DFT results

Crystal; Space group; Case; Functional; Remark; Result
MoNb10; C2/m, monoclinic; (001) facet, 18.5 Å thick layer; DFT (r2SCAN); -; work function 3.78 eV
Cr3Si-type PtMo3; -; Cu_Pt, 1 out of 8; r2SCAN+SOC; -; substitution energy 0.88 eV
silicon monophosphide; Pnnm, orthorhombic; -; DFT (r2SCAN); -; median energy of the optical transitions 4.203 eV
α-elemental chromium; -; Cr_i^{×}, supercell of 32 atoms; DFT (r2SCAN); -; density of states within about 0.4 eV of the Fermi level 0.731 states/eV per atom
Mo4Nb5; I4/mmm, tetragonal; -; DFT-PBEsol; -; formation energy -0.11 eV/atom
Sr2AuSb; Fm-3m; neutral Au vacancy, 32-atom cell; HSE12s; -; largest spin moment on one atom 0.031 μB
AmRbCO5; P63/mmc, hexagonal; V_C^{×}, supercell of 48 atoms; N12; -; "net spin moment of the cell 20 μB; largest spin moment on one atom 4.193 μB"
AlNiPdTi; F-43m, cubic; Ti_Ni^{×}, 32-atom supercell, referenced to the pure elements; mBEEF; -; formation energy 0.83 eV
B2 RhAl; Pm-3m; -; hybrid DFT (HSE06); -; density of states within about 0.4 eV of the Fermi level 0.191 states/eV per atom
MoTa4Se10; Cm, monoclinic; Sb_Ta (site 3 of 4), 1 out of 12; r2SCAN+D3(BJ); -; density of states within about 0.4 eV of the Fermi level 0.464 states/eV per atom
Mo2HfN3; P6322, hexagonal; -; DFT (r2SCAN); -; formation energy -0.87 eV/atom
MoZnN2; P63mc, hexagonal; -; optB88-vdW; -; density of states within about 0.2 eV of the Fermi level 0.029 states/eV per atom
SnPb4SeTe4; R-3m, rhombohedral; Ge_Sn, 1 out of 4; SevenNet-l3i5 (machine-learned potential); -; substitution energy 0.55 eV
Sn3CuAu3; R-3, rhombohedral; -; PET-OMat-S (machine-learned potential); -; "shear modulus (Hill average) 9.20 GPa; Young's modulus (Hill average) 26.00 GPa; elastic constant C11 71.88 GPa; elastic constant C12 58.03 GPa; elastic constant C13 29.95 GPa; elastic constant C33 73.74 GPa"
MnInF3; C2/m, monoclinic; (100) facet, 21.6 Å thick layer; PBEsol+DMFT; not the ground state; "largest lasting moment of a d shell in the paramagnet 4.917 μB; largest instantaneous moment of a d shell 4.925 μB"
ScIn4AlN6; C2; neutral Sc-on-In antisite (site 4 of 4), 36-atom cell, from the pure elements; DFT-PBEsol; -; formation energy -3.41 eV
Sc4MgC2S; P-6m2, hexagonal; -; SCAN+rVV10; -; density of states within about 0.2 eV of the Fermi level 0.480 states/eV per atom
wurtzite-stannite copper zinc silicon selenide; -; Cr_Si, 1 out of 4; DFT (r2SCAN); -; "lattice constant a 7.774 Å; lattice constant b 6.764 Å; lattice constant c 6.457 Å; mean distance from the doped site to its 4 nearest neighbours 2.372 Å; change in volume per atom 0.447 %"
ordered Zr0.5Ti0.5SeTe; -; V_Se^{×} in a sheet, supercell of 36 atoms; DFT (r2SCAN); -; work function 4.93 eV
HfCu2As2; P-3m1, trigonal; -; DFT-PBEsol; -; density of states within about 0.4 eV of the Fermi level 0.202 states/eV per atom
Mg7YC8N16; C2/m, monoclinic; near configuration; DFT (LDA); doubtful: it includes the strain energy of another functional's geometry; interaction energy of the pair (negative for attraction) -0.273 eV
ordered In0.5Al0.5As0.5Sb0.5; Pm, monoclinic; -; r2SCAN0; -; "calculated widest gap near the Fermi level 1.899 eV; calculated gap between filled and empty levels 1.899 eV"
Cs4Ca2Cl4IBr3; Amm2; -; hybrid DFT (HSE06); -; volume 39.5 Å³/atom
ZnAu2Ni; P4mm, tetragonal; (110) facet, 4.0 Å thick layer; r2SCAN+rVV10; doubtful; density of states within about 0.2 eV of the Fermi level 0.541 states/eV per atom